Sr₆HgRe₁₂O₄₈ (P422) by DFT (r2SCAN) (remark: without LO-TO splitting) → highest optical phonon frequency at Γ 1022 cm⁻¹
KNa₂Nb₃O₉ (P3c1) by r2SCAN+rVV10 (remark: without LO-TO splitting) → highest optical phonon frequency at Γ 925 cm⁻¹
TaO₂(ClO₂) (C2) by r2SCAN+rVV10 (remark: without LO-TO splitting) → highest optical phonon frequency at Γ 833 cm⁻¹
ordered K₀.₅Li₀.₅BeF₃ (I4) by r2SCAN+rVV10 (remark: without LO-TO splitting) → highest optical phonon frequency at Γ 960 cm⁻¹
PbGeBr₂Cl₂ (Pm) by r2SCAN+rVV10 (remark: without LO-TO splitting) → highest optical phonon frequency at Γ 251 cm⁻¹
BeHfSe3 (Cmc21) by r2SCAN+rVV10 (remark: without LO-TO splitting) → highest optical phonon frequency at Γ 504 cm⁻¹
ScPS₄ (P1̄) by r2SCAN+rVV10 (remark: without LO-TO splitting) → highest optical phonon frequency at Γ 606 cm⁻¹
LaTaON2 (Cc) by DFT (r2SCAN) (remark: without LO-TO splitting) → highest optical phonon frequency at Γ 957 cm⁻¹